free-standing (011) slab of polar orthorhombic (Pca21) ZrO2 with 4 cation layers, polar c axis, 38 Å² surface cell with 3 H2O adsorbed per face and 1 H⁺ moved from the P+ face to the P− face / HSE06 on r2SCAN+rVV10 geometries (remark: not checked against measurements; some molecules are loosely bound and turn easily; sensitive to the arrangement of H) / vacuum level difference between the polar faces (positive minus negative) 0.10 eV
free-standing (011) slab of polar orthorhombic (Pca21) Hf0.5Zr0.5O2 with 8 cation layers, polarization along the c axis, alternating Hf/Zr layers, OH⁻ added to the positive side and H⁺ to the negative side, 1 of each per 37 Å² surface cell / PBEsol on r2SCAN+rVV10 geometries (remark: not checked against measurements; sensitive to the arrangement of H) / vacuum level difference between the polar faces (positive minus negative) 1.10 eV
free-standing (101) slab of polar orthorhombic (Pca21) HfO2 with 4 cation layers, polarization along c, 1 OH⁻ adsorbed on the positive surface and 1 H⁺ on the negative surface per 36 Å² cell / r2SCAN on r2SCAN+rVV10 geometries (remark: not checked against measurements; sensitive to the arrangement of H) / vacuum level difference between the polar faces (positive minus negative) -0.13 eV